Simulation summary

We ran r2SCAN+rVV10 on the (11-20) surface of CsAcS2 in R-3m (11.1 Å film) and found that its calculated E_g is 2.5 eV. When Rb2LiAlH6 in Fm-3m is calculated with r²SCAN, the calculated E_g is 2.9 eV.